DFT results

Compound; Space group; System; Functional; Remark; Result
K2TaNbO6; P4/mmm, no. 123; ε_biax = +2% in the (001) plane; DFT-PBE; -; "strain energy per atom 13.45 meV atom⁻¹; mean biaxial stress (tension positive) 7.889 GPa"
Ti5Sn3; P63/mcm; +2.4% biaxial strain in the (0001) plane; PET-OMat-S (machine-learned potential); -; "strain energy per atom 16.36 meV atom⁻¹; mean biaxial stress (tension positive) 5.477 GPa"
MnCoPd3Pt3; Pmm2, no. 25; +2.25% [010]/[100] shear strain; MACE-MPA-0 (machine-learned potential); -; "strain energy per atom 2.500 meV atom⁻¹; shear stress τ 2.376 GPa"
In2S3; R-3c; +2.4% biaxial strain in the (0001) plane, other dimensions held; MACE-MPA-0 (machine-learned potential); -; "strain energy per atom 14.40 meV atom⁻¹; mean biaxial stress (tension positive) 3.987 GPa"
Cu4InGa3O8; C2/m, no. 12; ε_biax = +0.8% in the (001) plane; DFT (LDA); -; "strain energy per atom 1.164 meV atom⁻¹; mean biaxial stress (tension positive) 2.113 GPa"
CZTS; I-4, no. 82; +1.5% uniaxial strain parallel to [100]; PET-OMAD-S+D3(BJ) (machine-learned potential); -; "strain energy per atom 0.538 meV atom⁻¹; uniaxial stress (tension positive) 0.641 GPa"
gallium selenide; -; two-dimensional structure, in-plane εxx = εyy = +2%; DFT (LDA); -; "strain energy per atom 6.947 meV atom⁻¹; mean in-plane stress (σxx + σyy)/2 (negative in compression) 1.752 N/m"
In3GaSe4; P3m1, no. 156; +3.6% [1-100]/[0001] shear strain; MACE-MPA-0+D3(BJ) (machine-learned potential); -; "strain energy per atom 1.053 meV atom⁻¹; shear stress τ 0.325 GPa"
GeBiSbTe4; R3m; +3% shear strain between [1-100] and [11-20]; rev-vdW-DF2; -; "strain energy per atom 2.487 meV atom⁻¹; shear stress τ 0.828 GPa"
HgZnS2; P3m1; +1.6% uniaxial strain along [0001]; Stillinger-Weber (force field); -; "strain energy per atom 1.478 meV atom⁻¹; uniaxial stress (tension positive) 1.265 GPa"
jadeite (NaAlSi2O6); C2/c; -1.5% biaxial strain in the (001) plane; DFT-PBE; -; "strain energy per atom 4.167 meV atom⁻¹; mean biaxial stress (tension positive) -4.062 GPa"
MoAg; P4/mmm, no. 123; ε_biax = +1.2% in the (001) plane; DFT-PBEsol; doubtful; strain energy per atom 4.982 meV atom⁻¹
Pb2SnSeTe2; Imm2, no. 44; ε_biax = +0.8% in the (010) plane; DFT-PBEsol; -; "strain energy per atom 1.482 meV atom⁻¹; mean biaxial stress (tension positive) 0.924 GPa"
H2MnFeO4; Pmc21, no. 26; -1.5% uniaxial strain parallel to [010]; PET-OMat-S (machine-learned potential); -; "strain energy per atom 0.843 meV atom⁻¹; uniaxial stress (tension positive) -2.086 GPa"
ZrO2; P42/nmc; -1.2% biaxial strain in the (001) plane; DFT-PBE; -; "strain energy per atom 5.788 meV atom⁻¹; mean biaxial stress (tension positive) -6.618 GPa"
Al3PAs2; P3m1, no. 156; ε_biax = +1% in the (11-20) plane; PET-MAD-S 1.6 (machine-learned potential); -; "strain energy per atom 2.167 meV atom⁻¹; mean biaxial stress (tension positive) 1.526 GPa"
PbCd5S3Se3; Cm, no. 8; +0.75% [100]/[010] shear strain; SevenNet-0+D3(BJ) (machine-learned potential); -; "strain energy per atom 0.018 meV atom⁻¹; shear stress τ 0.031 GPa"
Na2InCrO4; C2/m, no. 12; +1.5% equibiaxial strain in (001), other strain components zero; MACE-MPA-0 (machine-learned potential); -; "strain energy per atom 3.822 meV atom⁻¹; mean biaxial stress (tension positive) 3.301 GPa"
RhAuPb4; I422, no. 97; -1.6% uniaxial strain parallel to [110]; PET-OMAD-S (machine-learned potential); -; "strain energy per atom 1.266 meV atom⁻¹; uniaxial stress (tension positive) -1.085 GPa"
Fe7Co; Im-3m, no. 229; ε_biax = -2% in the (001) plane; SevenNet-l3i5 (machine-learned potential); -; "strain energy per atom 4.408 meV atom⁻¹; mean biaxial stress (tension positive) -2.906 GPa"
layered perovskite Sr2MoO4; I4/mmm, no. 139; +1.2% uniaxial strain parallel to [100]; PET-OMat-S (machine-learned potential); -; "strain energy per atom 0.088 meV atom⁻¹; uniaxial stress (tension positive) 0.276 GPa"
β-NaFeO2-type zinc germanium nitride; -; -1.5% equibiaxial strain in (100), other strain components zero; PET-OMat-S (machine-learned potential); -; "strain energy per atom 6.691 meV atom⁻¹; mean biaxial stress (tension positive) -6.278 GPa"
hafnium nitride iodide; -; two-dimensional structure, in-plane εxx = εyy = +2%; DFT-PBE; -; "strain energy per atom 10.49 meV atom⁻¹; mean in-plane stress (σxx + σyy)/2 (negative in compression) 4.008 N/m"
boron nitride; P63/mmc, no. 194; ε_biax = +0.5% in the (0001) plane; rVV10; -; "strain energy per atom 1.475 meV atom⁻¹; mean biaxial stress (tension positive) 5.110 GPa"
Al4SbAs3; P-43m; -0.75% biaxial strain in the (001) plane; LDA+SOC; -; "strain energy per atom 0.874 meV atom⁻¹; mean biaxial stress (tension positive) -0.793 GPa"
high quartz (silica); -; -4.5% strain along [1-100], no Poisson relaxation; DFT-PBEsol; -; "strain energy per atom 17.58 meV atom⁻¹; uniaxial stress (tension positive) -8.497 GPa"
α-aluminum arsenate; -; ε_biax = +1.5% in the (0001) plane; SevenNet-l3i5+D3(BJ) (machine-learned potential); -; "strain energy per atom 1.216 meV atom⁻¹; mean biaxial stress (tension positive) 0.920 GPa"
In2Ga2AlAs5; Cm, no. 8; +0.5% uniaxial strain parallel to [001]; DFT-PBEsol; -; "strain energy per atom 0.112 meV atom⁻¹; uniaxial stress (tension positive) 0.314 GPa"
Ga3AlAs4; Amm2, no. 38; +6.75% [100]/[010] shear strain; DFT-PBEsol; -; "strain energy per atom 9.330 meV atom⁻¹; shear stress τ 1.931 GPa"
cubic perovskite barium titanate; -; ε_biax = -2.4% in the (001) plane; PET-MAD-S 1.6 (machine-learned potential); -; "strain energy per atom 16.51 meV atom⁻¹; mean biaxial stress (tension positive) -9.021 GPa"
C15 MgCu2; -; -2.25% equibiaxial strain in (111), other strain components zero; PET-OMAD-S (machine-learned potential); -; "strain energy per atom 10.48 meV atom⁻¹; mean biaxial stress (tension positive) -5.747 GPa"
LaScSi2O7; C2, no. 5; ε_biax = -3% in the (001) plane; DFT-PBE; -; "strain energy per atom 15.44 meV atom⁻¹; mean biaxial stress (tension positive) -6.176 GPa"